Calculations on the (101) surface of Y5RuIr4 in P4/mmm (13.3 Å film) with DFT (r2SCAN) yield a surface formation energy of 2.05 J m⁻².

With DFT (r2SCAN), we obtain for the (11-20) surface of yttrium gallium selenide YGaSe2 in R-3m (slab thickness = 6.0 Å) a calculated energy band gap of 0.57 eV.

Calculations on a (100) thin film of intermetallic Mg2ScSn3 (t_film ≈ 9 Å, surface ∥ parent {110}_tet, Zn replacing the outermost Mg) with DFT (LDA) yield a work function of 4.32 eV.

With PET-OMat-S (machine-learned potential), we obtain for a neutral gallium vacancy in indium gallium aluminum nitride InGaAl2N4 in P-42c (32-site supercell, all Δμ = 0 relative to the elemental phases) a formation enthalpy of 6.74 eV.

Calculations on the (110) surface of intermetallic Ti2TaSn in P4/mmm (slab thickness = 9.6 Å) with DFT (r2SCAN) yield a work function of 4.52 eV.

Calculations on intermetallic LaAuGa6 in P4/mmm with PET-OMAD-S (machine-learned potential) yield a ΔE_f of -0.38 eV/atom.

Calculations on iron at the ruthenium position in intermetallic MoRu2Ni in P4/mmm (substitution level 1/16) with PET-OMat-S (machine-learned potential) yield a substitution energy of 0.03 eV.

With r²SCAN+D3(BJ), we obtain for a neutral Zr vacancy in vacancy-ordered double perovskite Rb2ZrCl6 in Fm-3m (36-atom cell) a calculated largest spacing between adjacent energy levels near the Fermi level of 3.140 eV and a calculated highest occupied to lowest unoccupied eigenvalue gap of 0.000 eV.